Calculated properties

r²SCAN+rVV10 predicts that monoclinic Zr$_{4}$As$_{4}$F$_{7}$ (C2/m) (ISPIN = 1) has a volume per atom of 16 Å³ per atom. r2SCAN meta-GGA gives the (01-12) surface of NaAuF2 (R-3m) an ionization energy of 5.3 eV. r2SCAN meta-GGA predicts that tetragonal YCr$_{2}$Se$_{4}$ (I4$_{1}$/amd) has a volume per atom of 22 Å³ per atom. r²SCAN+U+rVV10 gives MnPdF4 (R-3) a volume per atom of 12 Å³ per atom.